Calculated properties

compound  space group  functional  bulk modulus [GPa]  measured
4H-SnS2  -  r2SCAN+rVV10  36  SnS2 (P-3m1): bulk modulus = 27.9 GPa
Y2Te4SO14  P-1  r2SCAN meta-GGA  53  -
AcMn3Cr4O12  Im-3  r2SCAN+U  213  -
Y2Zn5Ga  Cmcm  r2SCAN meta-GGA  84  -
Sc3P2Se  P-3m1  r2SCAN meta-GGA  97  -
BaMg2P2  Fddd  r2SCAN+rVV10  54  -
ZnBe2S3  Fdd2  r2SCAN meta-GGA  90  -
Ta4Nb7  P-1  r2SCAN meta-GGA  185  -
YZn11  I41/amd  r2SCAN meta-GGA  97  -
Sr7Zr(BO3)6  R-3  r2SCAN meta-GGA  44  -
SrCaAuSi3  Fmmm  r2SCAN meta-GGA  73  -
CrMnP  P-62m  r2SCAN meta-GGA  79  -